DFT results

[DD-PBE0 on HSE06 geometries] InGaZnO4 (#10), gallium vacancy complexed with a tungsten atom occupying an indium lattice site (VGa–WIn), Ga and Zn ordered in rows, charge +1, spin 1/2, on the In site with 6 O at a mean 2.19 Å, about C1 symmetry, nucleus: Zn with 4 O at 1.94 to 2.00 Å, 1.97 Å from the atom with the most spin (remark: not fully relaxed): quadrupole coupling eQVzz/h of ⁶⁷Zn = -11.0 MHz, net spin on the atom (in its Voronoi cell) = 0.009 electrons
[r2SCAN on HSE06 geometries] wurtzite ZnO (P63mc), Ru on Zn's site, charge +1, spin 5/2, about C3v symmetry, nucleus: Zn with 4 O at 1.95 to 2.02 Å, 3.29 Å from the atom with the most spin, mean of 3 alike: quadrupole coupling eQVzz/h of ⁶⁷Zn = 11.1 MHz, net spin on the atom (in its Voronoi cell) = 0.009 electrons